Simulation summary

HSE06 run on Sr3Bi2 (P-3m1) finished: theoretical minimum direct energy gap = 0.623 eV